Calculated properties

## NiRhP (P4/nmm), dilute Cu solute
r2SCAN results
remark: it replaces Rh
heat of solution at saturation: 0.44 eV
change of volume: 0.9 Å³ per solute atom